Calculated properties

Compound & System & Method & Remark & Result \\
\hline
hydroxylated (-111) face of monoclinic-phase HfO2 bearing 2.3 terminal and 2.3 bridging OH groups per square nanometer & surface O atom (bonded to 2 Hf, and to C of the adsorbate; 0.4 Å below the adsorbate-free surface's top heavy atom) beside reacted CF2 (split into CHF (with H from the slab, on O) and F (on Hf)), at a coverage of 0.76/nm² & r2SCAN on r2SCAN+rVV10 geometries & other products may be lower; less sure, as electrons probably drifted into a level that the hole pulls down & Bader charge of O (with the core hole, counting its charge) -0.75 e \\
the gas-phase dissociative ionization e⁻ + WF4Cl → WF4 + Cl⁺ + 2 e⁻ & - & CCSD(T)//ωB97X-D3(BJ) & not checked against measurements & thermochemical threshold energy at 0 K 16.02 eV \\
Al(acac)(CH3)2* → Al(CH3)2* + acac* on the Al/Ir-terminated IrAl(110) surface & acac: acetylacetonate & RPBE//rev-vdW-DF2 & the saddle has no imaginary mode on a rigid slab; the barrier may be far too high, as the path may not begin at the reactant's lowest pose; DFT didn't follow the whole path & energy of the transition state relative to the gas-phase reactant 1.71 eV \\
Ruddlesden–Popper (RP) compound Sr3Zr2O7 & (001) film at -2% biaxial strain, space group Cmc21, the ideal Ruddlesden-Popper cell's axes a ≤ b & PBEsol on r2SCAN+rVV10 geometries & this method missed its lab check & optical permittivity along a 4.41; optical permittivity along b 4.41; optical permittivity along c 4.37 \\
Al(CH3CH(CH2)CH3)2(EtCp) adsorbed on Al-terminated RuAl(100) & - & detailed balance with unit sticking on rev-vdW-DF2 & this method missed its lab check on binding energies & log10 of the desorption rate constant in s⁻¹ (200 °C) -1.3; log10 of the desorption rate constant in s⁻¹ (300 °C) 2.5; log10 of the desorption rate constant in s⁻¹ (400 °C) 5.0 \\
interstitial H near the a-SiO2/a-InGaZnO4 interface (model 2) & on the a-SiO2 side, 1.5 Å from interface 1, bonds to O: 1 at charge +1, 1 at charge -1 & r2SCAN & one site in one model; one charge is only metastable; includes a wider rearrangement of the stack; the H stays a proton, with its electrons on the stack's own atoms; its depth differs with its charge; the same calculation in HSE06 missed its lab check & transition level above valence band of amorphous InGaZnO4 (+1/-1) 2.51 eV \\
BOC(CH3)(CHC(CH3)(O))_ad → acac_ad + B_ad on ruthenium (10-15) & acac: acetylacetonate & r2SCAN+rVV10//rev-vdW-DF2 & not checked against measurements & reaction energy (each species adsorbed separately) -0.08 eV \\
the gas-phase ion-pair formation e⁻ + MoO2Cl2(OH2) → MoO2Cl2⁻ + H2O⁺ + e⁻ & - & ωB97M-V//ωB97X-D3(BJ) & not checked against measurements & thermochemical threshold energy at 0 K 10.04 eV \\
polar orthorhombic (Pca21) ZrO2 with Sc on 6.25% of the cation sites and compensating vacancies on 1.56% of the O sites & (111) film at +2% biaxial strain, one quasi-random Zr30Sc2O63 cell, single domain, axis 1 the long one and 3 along the polarization as counted from fluorite & PBEsol & not checked against measurements & piezoelectric constant e33 -1.29 C/m²; piezoelectric constant e31 -2.16 C/m²; piezoelectric constant e32 -1.94 C/m²; piezoelectric constant e15 -0.32 C/m²; piezoelectric constant e24 0.85 C/m² \\
the reaction SiH4* → SiH3* + H* on Si-terminated NbSi2(10-12) & - & harmonic transition-state theory on optB88-vdW//rev-vdW-DF2 & the same calculation in rev-vdW-DF2 missed its lab check on barriers & log10 of the forward rate constant in s⁻¹ (200 °C) 13.0; log10 of the forward rate constant in s⁻¹ (300 °C) 13.0; log10 of the forward rate constant in s⁻¹ (400 °C) 13.1; log10 of the backward rate constant in s⁻¹ (300 °C, per site at unit coverages) 7.8; log10 of the reaction probability per collision from the gas (300 °C) 0.0 \\
Si–Si scission by aqueous N(CH3)4⁺/OH⁻ in Si(OH)3-SiH3 (Si cluster model) & 1 M pre-complexed etchant, +3 explicit H2O, associative route & PBE0-D3(BJ)/SMD//B3LYP-D4 & this method missed its lab check & Gibbs energy of the product complex relative to the separated reactants (25 °C) -110.9 kJ/mol \\
F adatom layer on the (111) face of molybdenum & in-plane cell area 1.2 nm² & rev-vdW-DF2 & the surface itself rearranges; at best metastable in rev-vdW-DF2; may be far too high, as forms that rebuild the surface were set aside & work function (21.6 per nm²) 7.27 eV; mean Bader charge per adsorbate (21.6 per nm²) -0.62 e \\